We ran r²SCAN0 on Cs15NaCa16I16Br32 [Cm] (no spin) and found that its atomic volume is 39.4 A^3/atom. We ran DFT (r2SCAN) on LaSn [Cmcm] and found that its minimum site-exchange energy of two unlike atoms is 3.24 eV. We ran DFT-PBEsol on the (010) La2Cu3O6 surface [Cmmm] and found that its work function is 5.63 eV. We ran DFT (r2SCAN) on V6Au3C4 [P-31m] and found that its rigidity modulus is 92 GPa and its Young's modulus E is 239 GPa.